DFT results

Compound & Symmetry & System & Theory & Result \\
\hline
Au$_3$CuMg$_4$ & R-3m, rhombohedral & - & r2SCAN+SOC & average DOS within approximately ±0.4 eV of the Fermi level 0.278 states/eV per atom \\
Al$_2$NbRh & P4/mmm, tetragonal & (110)-oriented surface, slab thickness = 6.2 Å & DFT-LDA & average DOS within approximately ±0.2 eV of the Fermi level 0.842 states/eV per atom \\
α-C$_2$SiTi$_3$ & - & molybdenum substitutional on silicon (Mo$_{\mathrm{Si}}$), 1 in every 8 substituted & DFT (PBEsol) & ΔE$_{sub}$ 2.65 eV \\
Cu$_2$InPd$_2$ & C2/m, monoclinic & - & PET-MAD-S 1.6 (machine-learned potential) & volume per atom 14.7 A^3/atom \\
MgPd2 & Pnma & - & MGGAC & average DOS within approximately ±0.4 eV of the Fermi level 0.298 states/eV per atom \\
InLa$_3$Ru & P6$_3$/mmc, hexagonal & (10-10)-oriented surface, slab thickness = 6.5 Å & HSE06 hybrid DFT & average DOS within approximately ±0.2 eV of the Fermi level 0.753 states/eV per atom \\
Al$_4$Ni & I4/mmm, tetragonal & (110)-oriented surface, slab thickness = 3.9 Å & DFT-LDA & E$_{surf}$ 1.54 J m-2 \\
Cr23C6 & Fm-3m & Sc substituting for Cr (12-fold site), 1 in 23 & r2SCAN+rVV10 & ΔE$_{sub}$ 0.14 eV \\
Mo$_2$Nb$_2$S$_{10}$W & - & free-standing 2D crystal & DFT (PBEsol) & calculated widest band gap in the vicinity of the Fermi level 1.357 eV; calculated energy gap between occupied and unoccupied states 0.000 eV \\
Ca$_4$Mg & P-42$_1$c, tetragonal & - & SevenNet-l3i5 (machine-learned potential) & volume per atom 39.8 A^3/atom \\
CsKO$_4$Pt$_2$ & Amm2, orthorhombic & (010)-oriented surface, slab thickness = 5.1 Å & DFT (PBEsol) & E$_{surf}$ 0.12 J m-2 \\
Al$_2$Ta$_3$ & P4/mbm, tetragonal & - & DFT (PBEsol) & average DOS within approximately ±0.2 eV of the Fermi level 0.312 states/eV per atom; isotropic shear modulus μ (Hill approximation) 116.1 GPa; Hill Young's modulus E$_H$ 288.0 GPa; c$_{11}$ 328.6 GPa; c$_{12}$ 111.0 GPa; c$_{13}$ 126.9 GPa \\